Simulation summary

* HfZrN2 [P-6m2]: r²SCAN average DOS within approximately ±0.2 eV of the Fermi level 0.257 states/eV per atom
* orthorhombic P₄N₆O(0 1 0) [Pnnm, orthorhombic], 10.3 Å slab: TASK electron affinity 3.44 eV
* orthorhombic CdHg₂S₃ [Cmc2₁, orthorhombic]: r²SCAN elastic Debye temperature θD 174.8 K
* tetragonal BaGeN₂ [I-42d, tetragonal]: r²SCAN50 computed band gap 6.53 eV
* rhombohedral MgCN₂ [R-3m, rhombohedral], bismuth incorporated on the magnesium sublattice (Bi_Mg), 1 of 8 replaced: r²SCAN computed widest band gap in the vicinity of the Fermi level 2.826 eV, computed E_LUMO − E_HOMO 0.000 eV
* orthorhombic RuFeIr₄ [Pmmm, orthorhombic]: PBEsol magnetic moment 0.31 Bohr magnetons per atom
* rhombohedral CoCu(11-20) [R-3m, rhombohedral], 7.4 Å slab: PBEsol magnetic moment 0.83 Bohr magnetons per atom
* monoclinic Sr₄SiGe₃F₄ [Pm, monoclinic]: PBEsol V/N 20.3 Å³ per atom
* orthorhombic AuAg₂(1 0 0) [Immm, orthorhombic], 10.0 Å slab: r²SCAN+SOC (remark: doubtful: it includes the strain energy of another functional's geometry) surface energy γ 1.10 J m⁻²
* orthorhombic Li₂SiO₃ [Cmc2₁, orthorhombic]: PBE0@PBE computed direct band gap 8.299 eV
* monoclinic Ti₃PtSi₄ [Pm, monoclinic], neutral silicon vacancy defect (v_Si) (site 3 of 4), relative to the pure elements, supercell of 32 atoms: vdW-DF2 (remark: doubtful: it includes the strain energy of another functional's geometry) E_form -0.35 eV
* orthorhombic RbPS₃ [Immm, orthorhombic], neutral sulfur vacancy defect (v_S) (3-fold site), 40 atoms/cell: HSE06 computed widest band gap in the vicinity of the Fermi level 2.849 eV, computed E_LUMO − E_HOMO 2.849 eV
* rhombohedral Y₈SiAs₄S₃ [R-3m, rhombohedral]: SG4 average DOS within approximately ±0.4 eV of the Fermi level 0.244 states/eV per atom
* trigonal Si₃C [P-3m1, trigonal], neutral carbon antisite on the silicon site (C_Si) (next to 3 C), 32 atoms/cell: PBEsol+D3(BJ) average DOS within approximately ±0.4 eV of the Fermi level 0.190 states/eV per atom
* monoclinic Hg₃SSe₂ [Cc, monoclinic], zinc incorporated on the mercury sublattice (Zn_Hg) (site 3 of 3), 1 of 18 replaced: r²SCAN substitution energy E_sub -1.17 eV
* tetragonal BaCu₂InSe₄ [I-42m, tetragonal]: MACE-MPA-0 (machine-learned potential) GH 13.71 GPa, Young's modulus (Voigt–Reuss–Hill average) 37.42 GPa, C11 71.82 GPa, C12 58.32 GPa, C13 32.48 GPa, C33 49.09 GPa